Computed values

| compound | space group | case | method | remark | formation energy [eV] |
|---|---|---|---|---|---|
| Al4SnO8 | C2/m | neutral Al vacancy (4-fold site), 26-atom cell, from the pure elements | revPBE | doubtful: it includes the strain energy of another functional's geometry | 11.71 |